When InSnSb (space group P63mc) is calculated with PET-OMAD-S (machine-learned potential), the formation energy is 0.00 eV/atom.
We ran BEEF-vdW on Hf$_{2}$C (space group #164) and found that its formation energy is -0.67 eV/atom.
When BaNi2Al2 (space group C2/m) is calculated with rSCAN (remark: doubtful: it includes the strain energy of another functional's geometry), the formation energy is -0.29 eV/atom.
We ran HSE on Ti$_{2}$W$_{2}$Ge$_{3}$Si$_{5}$ (space group #99) and found that its formation energy is -0.25 eV/atom.
We ran HSE on TcLiRb$_{2}$O$_{4}$ (space group #82) and found that its formation energy is -1.66 eV/atom.
When Sb$_{2}$GeO$_{5}$ (space group #36) is calculated with WC (remark: doubtful: it includes the strain energy of another functional's geometry), the formation energy is -1.42 eV/atom.
When GaNb$_{2}$C (space group #160) is calculated with HSE (remark: doubtful: it includes the strain energy of another functional's geometry), the formation energy is -0.68 eV/atom.
We ran optB86b-vdW on Ge3P4 (space group Fd-3m) (remark: doubtful: it includes the strain energy of another functional's geometry) and found that its formation energy is 0.24 eV/atom.
When TiNbSi (space group #139) is calculated with HSE, the formation energy is -0.70 eV/atom.
We ran GGA-PBEsol on Cs2TaOBr4Cl (space group I4mm) and found that its formation energy is -1.79 eV/atom.
We ran MACE-MPA-0 (machine-learned potential) on NbSi4C2Ge3 (space group Imm2) and found that its formation energy is 0.17 eV/atom.
When CuInGeTe3Se (space group P1) is calculated with r²SCAN, the formation energy is -0.28 eV/atom.
When Mo$_{3}$S$_{5}$Te (space group #8) is calculated with LDA (remark: doubtful: it includes the strain energy of another functional's geometry), the formation energy is -0.99 eV/atom.
We ran RPA@r2SCAN on SnKH (space group #40) (remark: doubtful: it includes the strain energy of another functional's geometry) and found that its formation energy is -0.21 eV/atom.
We ran BEEF-vdW on Cs$_{2}$SN$_{2}$ (space group #166) and found that its formation energy is -0.68 eV/atom.
We ran GGA-PBEsol on RuGe (space group R-3m) and found that its formation energy is 0.15 eV/atom.
We ran r²SCAN on FrLiCuPo2 (space group I-4m2) and found that its formation energy is -0.60 eV/atom.
When MoYGe (space group #129) is calculated with rMS-RPBEl, the formation energy is -0.53 eV/atom.
When Ti2TaMo3 (space group Cmmm) is calculated with revTPSS (remark: doubtful: it includes the strain energy of another functional's geometry), the formation energy is -0.08 eV/atom.
When NbTaHfC$_{2}$ (space group #44) is calculated with GGA-PBEsol, the formation energy is -0.74 eV/atom.
When ZnCdLi$_{2}$Sb$_{2}$ (space group #160) is calculated with rVV10, the formation energy is -0.35 eV/atom.
When BiRb$_{3}$F$_{6}$ (space group #146) is calculated with vdW-DF-cx, the formation energy is -2.91 eV/atom.
We ran GGA-PBEsol on Cd$_{4}$BeSeTe$_{4}$ (space group #44) and found that its formation energy is -0.37 eV/atom.
When Zn$_{3}$Cd$_{4}$S$_{5}$Te$_{2}$ (space group #160) is calculated with GGA-PBEsol, the formation energy is -0.54 eV/atom.